Calculated properties

When Al3GaS4Te2 [Cm] is calculated with PET-OMAD-S (machine-learned potential), the lowest optical-branch frequency at the BZ center (negative for an imaginary mode) is 40.60 1/cm.